First-principles data

Task: estimate the HSE06 on r2SCAN geometries result for an O atom (bonded to 2 In and 2 Zn; to 2 In and 1 Zn without the defect; 3.15 Å from the defect) at an O vacancy with one H 4.3 Å away (charge -1; as H on metal; the missing O was bonded to 2 In and 2 Zn; the metals nearest to the vacant site are In at 1.7 Å, Zn at 1.9 Å, Zn at 2.0 Å, Zn at 2.6 Å and Zn at 3.3 Å) in amorphous mixed oxide of indium, gallium and zinc in the atomic proportions 1:1:2 (remark: such values missed their lab check; a learned potential made the glass; it may ionize in a larger cell; metals trap two of the electrons, and in HSE06 such forms are almost never as stable as charge +1; includes a lasting rearrangement of the glass).
Answer: ¹⁷O QCC (C_Q) -3.27 MHz

Q: What does LAK on r2SCAN geometries give for an In atom (bonded to 6 O; to 5 O without the defect; 3.08 Å from the defect) at interstitial H (charge -1; as a hydroxyl; nearest metals Zn at 2.2 Å, Zn at 2.4 Å, Zn at 2.5 Å, In at 3.0 Å and In at 3.1 Å) in amorphous mixed oxide of indium, gallium and zinc in the atomic proportions 3:2:1 (remark: such values missed their lab check, which had only other elements; a learned potential made the glass; the structure isn't a minimum in HSE06; it may ionize in a larger cell; metals trap two of the electrons, and in HSE06 such forms are almost never as stable as charge +1; the sign means little, as η is near 1)?
A: The C_Q(¹¹⁵In) is 139 MHz.

Q: What does ωB97M-V//ωB97X-D3(BJ) give for the gas-phase dissociation TiCl3(dmp)⁺ → TiCl3⁺ + dmp (dmp: 3-dimethylaminopropyl) (remark: not checked against measurements; the ion is at best metastable)?
A: The energy of dissociation at 0 K is 3.67 eV.

Q: What does ωB97M-V/SMD//B3LYP-D4 give for the aqueous cleavage of the Ge-Ge bond of Ge(OH)3-GeH3 (a cluster model of germanium) by water (helped by H3PO4) (3 further explicit waters, etchant at 1 mol/L, associative path) (remark: this method missed its lab check; the change with temperature is unreliable; ωB97M-V's barriers for Ge and SiGe are far above those from measured etch rates)?
A: The free energy of activation ΔG_act (80 °C, max. rise from reactants or any prior minimum) is 174.6 kJ/mol, the log10 of the Eyring rate constant per bond (s⁻¹) at 80 °C and 1 M etchant is -13.0, the free energy of activation ΔG_act (160 °C, max. rise from reactants or any prior minimum) is 192.8 kJ/mol and the log10 of the Eyring rate constant per bond (s⁻¹) at 160 °C and 1 M etchant is -10.3.

Q: What does r2SCAN ΔSCF give for the metal atom (of those within 4 Å) whose 1s level changes most at an O vacancy (charge +2) in amorphous In-Ga oxide (In:Ga = 3:1) (remark: not checked against measurements; a learned potential made the glass; without the cell's charged background, about 0.2 eV higher per unit of positive charge; some sites aren't minima in HSE06; some sites include a lasting rearrangement of the glass)?
A: The lowest In 3d chemical shift from the mean indium binding energy in the defect-free film (27 sites where the atom is indium) is -0.18 eV, the shift in In 3d core-electron binding energy (ΔCEBE) from the In average of the film without defects, maximum of 27 indium sites is 0.79 eV, the In 3d ⟨ΔEb⟩ over the 6 sites with bonds to 4 O (zero at the mean In binding energy of the film without defects) is 0.54 eV, the In 3d ⟨ΔEb⟩ over the 16 sites with bonds to 5 O (zero at the mean In binding energy of the film without defects) is 0.34 eV and the In 3d ⟨ΔEb⟩ over the 5 sites with bonds to 6 O (zero at the mean In binding energy of the film without defects) is 0.31 eV.

Task: estimate the optB86b-vdW on r2SCAN geometries result for sodium diffusion via vacancies in AlOs in Pm-3m (on Al's site, paired with a vacancy of Al) (remark: not checked against measurements; a lower, disordered structure isn't counted; activation energies built on it missed their lab check).
Answer: barrier to long-range 3D migration 3.39 eV and peak energy of the highest impurity–vacancy exchange step, measured from the most strongly bound impurity–vacancy pair 3.39 eV

Q: What does r2SCAN with semicore states give for an O atom (bonded to 3 Ga at 1.84 to 1.96 Å) (the higher in coupling of 2 such) in amorphous Ga2O3 (defect-free, quenched sample 6) (remark: such values missed their lab check; a learned potential made the glass)?
A: The ¹⁷O QCC (C_Q) is 6.00 MHz.

Task: estimate the transition-state theory on RPBE//r2SCAN+rVV10 result for the reaction Ga(CH3)3(g) + H* → Ga(CH3)2* + CH4(g) (exchange with a surface group; the two bonds swap partners) at a surface Ge atom on H-terminated Ge(001)-(2×1) (2.56 nm² cell) (remark: not checked against measurements).
Answer: log10 of the number of barrier crossings per second per free site from the gas at 1 Torr, 300 °C -10.3, log10 of the number of barrier crossings per second per free site from the gas at 1 Torr, 400 °C -8.6 and log10 of the number of barrier crossings per second per free site from the gas at 1 Torr, 500 °C -7.3